- Co5Pd3 [P-6m2], +0.5% uniaxial strain along [0001]: MACE-MPA-0 (machine-learned potential) energy relative to the unstrained cell 0.251 meV/atom, uniaxial stress, positive in tension 1.255 GPa
- monoclinic HfWTi<sub>2</sub>Si<sub>4</sub> [Pm]: r2SCAN lattice constant a 5.007 Å, lattice constant b 3.694 Å, lattice constant c 6.505 Å, density 7.873 g/cm³, mean distance to the nearest neighbour 2.486 Å, β of the conventional cell 90.13 °
- InAlO3 [P63/mmc], -0.75% biaxial strain in the (0001) plane: PBEsol volume 10.9 Å³/atom
- trigonal InSbNP [P3m1], +1% biaxial strain in the (0001) plane: PBE+D3(BJ) strain normal to the (0001) plane -0.598 %
- hexagonal MoReTe<sub>4</sub> [P-6m2], at 2 GPa: rVV10 change in volume -4.655 %
- rhombohedral Ag<sub>3</sub>SCl [R3]: PBEsol formation energy -0.18 eV/atom
- Na4Au2CTe [Amm2]: PW91 formation energy -0.08 eV/atom
- Bi2RuAlO6 [R-3]: PBE (remark: doubtful: it includes the strain energy of another functional's geometry) formation energy -1.43 eV/atom